At the r²SCAN+U level, NiCrF4 (Cmmm) shows a net magnetization of 0.33 μB per atom. According to r2SCAN, La2NiMn5O12 (lanthanum nickel manganese oxide) (Immm) has a mass density of 6.09 g/cm^3, an energy above the convex hull of competing phases of 84 meV atom⁻¹, a cohesive energy of 5.53 eV per atom and a Fermi-level density of states of 0.11 per eV per atom. According to r2SCAN, NaTiO2 (sodium titanium oxide) (I41/amd) has a ΔHf of -2.58 eV per atom. At the r²SCAN+rVV10 level, Li2Ba6Cd2S9 (lithium barium cadmium sulfide) (P3m1) shows a net magnetization of 0.00 μB per atom. According to PBEsol, quasi-harmonic to first order, Ta3BN (Pnma) has a mean linear thermal expansivity at 300 K calculated with the PBEsol functional of 5.1 10⁻⁶/K, a PBEsol mean coefficient of linear thermal expansion (CLTE) between 300 and 1000 K of 6.0 10⁻⁶/K and an average Grüneisen parameter at 300 K (PBEsol) of 1.68. At the r²SCAN+U level, CuVF6 (copper vanadium fluoride) (P4/mmm) shows a net magnetization of 0.00 μB per atom. According to r²SCAN+U, NiCrO3 (nickel chromium oxide) (P-1) has a maximum local magnetic moment of 1.69 μ_B and a spontaneous magnetization of 0.00 T. At the r2SCAN level, Ti6Ga2Ge (titanium gallium germanide) (P-62m) shows a computed bandgap of 0.00 eV. According to PBEsol, IrZnGa intermetallic (Fdd2) has a mass density of 13.14 g/cm^3 and a Fermi-level density of states of 0.10 per eV per atom. According to r2SCAN, CeNiP (cerium nickel phosphide) (P63/mmc) has a net magnetization of 0.32 μB per atom. At the r2SCAN level, Ru2TiIn intermetallic (Fm-3m) shows a ΔHf of -0.43 eV per atom. At the r²SCAN+U level, Ca2Mn5O8 (calcium manganese oxide) (I4/mmm) shows a cell volume per atom of 12.1 A^3/atom. According to r2SCAN, Ag2CdFe2S5 (silver cadmium iron sulfide) (Cc) has a net magnetization of 0.00 μB per atom. According to r2SCAN, Ba3Sr15Ni2 intermetallic (R3m) has a mass density of 2.91 g/cm^3 and a cohesive energy of 2.09 eV per atom. According to r2SCAN, UAu2Bi2 intermetallic (P-3m1) has a ΔHf of -0.21 eV per atom. At the HSE06 level, half-Heusler LuNiBi shows a computed direct band gap of 0.74 eV. According to r²SCAN+rVV10, Cs2O2 (cesium oxide) (Immm) has a bulk modulus B0 of 29 GPa. At the r²SCAN+rVV10 level, Cs2TlBiCl6 (cesium thallium bismuth chloride) (Fm-3m) shows a rigidity modulus of 6 GPa and an elastic modulus of 17 GPa. At the r2SCAN level, filled skutterudite NaFe4Sb12 shows a maximum local magnetic moment of 1.64 μ_B, a spontaneous magnetization of 0.00 T, an unsigned degree of spin polarisation at EF of 0.0 % and a ferromagnetic stabilization energy relative to the lowest competing magnetic order of -48 meV per magnetic atom. In experiments on it, the ordered moment is 0.6 μB (filled skutterudite, powder, for Fe, 2 K, neutron diffraction). At the LAK level, Ca2BeP2 (calcium beryllium phosphide) (Ibam) shows a net magnetization of 0.00 μB per atom. According to r²SCAN+U, CaCoF4 (I41/a) has a ΔHf of -3.29 eV per atom. According to r2SCAN, MnV4N5 (manganese vanadium nitride) (C2) has a net magnetization of 0.18 μB per atom. According to r2SCAN, FrLiMgI4 (francium lithium magnesium iodide) (P4/nbm) has a ΔHf of -1.43 eV per atom. According to HSE06, Rb2K2O(O2) (C2/m) has a computed bandgap of 2.98 eV. At the r²SCAN+U level, VSiF6 (P312) shows a cell volume per atom of 10.9 A^3/atom. At the HSE06 level, MgCO3 (R32) shows a computed bandgap of 7.03 eV. According to r²SCAN+U, FeF2 (P-31m) has a mass density of 4.30 g/cm^3 and an energy above the convex hull of competing phases of 52 meV atom⁻¹. When FeF2 (rutile, P42/mnm) is measured, the density is 4.28 g/cm³. According to r²SCAN+U, RbMnCl4 (P2/c) has a cell volume per atom of 29.8 A^3/atom. At the r2SCAN level, TlMnFeS3 (thallium manganese iron sulfide) (C2221) shows a mass density of 4.84 g/cm^3, an energy above the convex hull of competing phases of 56 meV atom⁻¹ and a cohesive energy of 3.84 eV per atom. According to DD-r²SCANH with spin-orbit coupling, TlLaO2 (thallium lanthanum oxide) (R-3m) has a computed bandgap of 3.12 eV. At the vdW-DF3-opt2 level, W2TeSeS2 (Pmn21) shows a ΔHf of -0.57 eV per atom. At the r²SCAN+U level, Li3Ni2Sc3O8 (lithium nickel scandium oxide) (F222) shows a mass density of 4.26 g/cm^3 and an energy above the convex hull of competing phases of 27 meV atom⁻¹.